Simulation summary

Crystal  Case  Functional  Remark  Result
SiH3(NMe2) adsorbed on α-cristobalite SiO2(101) with 4.9 F per nm²  molecular adsorbate, areal density 0.61 nm⁻²  r2SCAN+rVV10  -  surface distortion energy 0.01 eV; deformation energy of the adsorbate 0.02 eV; interaction energy of adsorbate and substrate frozen in their adsorbed geometries -0.43 eV; ΔE_c,nl on adsorption (nonlocal dispersion term) -0.26 eV
OH on an a-HfO2 slab with a surface density of 6.7 F per nm²  molecular adsorbate, areal density 0.84 nm⁻²  r2SCAN+rVV10  one small patch, and a learned potential made the glass; the surface is metastable, as it has a lower form; a bond of the surface opens  surface distortion energy 3.48 eV; deformation energy of the adsorbate 0.00 eV; interaction energy of adsorbate and substrate frozen in their adsorbed geometries -5.30 eV; ΔE_c,nl on adsorption (nonlocal dispersion term) -0.09 eV; adsorption-induced change in zero-point energy 0.14 eV; highest harmonic vibrational frequency of the adsorbate 3830 cm⁻¹
atomic F adsorbed on Si(100)-(2×1), with one OH and one H on each dimer, and every OH on the same side of the row  coverage 0.85 per nm²  r2SCAN+rVV10  a bond of the surface opens  surface distortion energy 2.71 eV; interaction energy of adsorbate and substrate frozen in their adsorbed geometries -6.73 eV; ΔE_c,nl on adsorption (nonlocal dispersion term) -0.08 eV; adsorption-induced change in zero-point energy 0.06 eV; highest harmonic vibrational frequency of the adsorbate 809 cm⁻¹
SiF4 adsorbed on hydroxylated α-Al2O3(0001) with 15.3 × 10¹⁴ bridging OH per cm²  molecular adsorbate, areal density 0.73 nm⁻²  r2SCAN+rVV10  a bond of the surface opens  surface distortion energy 1.13 eV; deformation energy of the adsorbate 3.59 eV; interaction energy of adsorbate and substrate frozen in their adsorbed geometries -5.51 eV; ΔE_c,nl on adsorption (nonlocal dispersion term) -0.28 eV; adsorption-induced change in zero-point energy 0.03 eV; highest harmonic vibrational frequency of the adsorbate 926 cm⁻¹